First-principles data

r2SCAN gives Au$_5$Ge [C2] an absorption of a small sphere in water (400 to 700 nm) of 19 μm²/μm³ and an absorption of a small sphere in water (700 to 1350 nm) of 3.4 μm²/μm³. r2SCAN gives Ta2NbWB4 [Amm2] an absorption of a small sphere in water (400 to 700 nm) of 15 μm²/μm³ and an absorption of a small sphere in water (700 to 1350 nm) of 4.9 μm²/μm³. r2SCAN+rVV10 gives La$_2$PtP [R$\bar{3}$m] an absorption of a small sphere in water (400 to 700 nm) of 8.1 μm²/μm³ and an absorption of a small sphere in water (700 to 1350 nm) of 8.9 μm²/μm³. r2SCAN predicts that Ti2CuZn5 [I4/mmm] has an absorption of a small sphere in water (400 to 700 nm) of 14 μm²/μm³ and an absorption of a small sphere in water (700 to 1350 nm) of 6.9 μm²/μm³.